According to r²SCAN, CaTiAs2 in R3m has a shortest Ti–As distance of 2.60 angstrom and a shortest Ca–As distance of 2.93 angstrom.
According to r²SCAN, Ta2V3Si in R-3m has an unscreened Drude ħω_p of 3.43 eV, a lowest bare plasma energy over all polarisations of 3.37 eV, a lowest-energy plasmon of 20.81 eV, a solar absorptance α_s (opaque) of 39 %, a visible light transmission (VLT) through a 10 nm film of 15 % and a width of the photon-energy range with hyperbolic dispersion of 0.00 eV.